First-principles data

DFT-PBEsol gives Ba4PbZr5O15 (space group Cmmm) (remark: doubtful: it includes the strain energy of another functional's geometry) an E$_{form}$ of -3.3 eV/atom.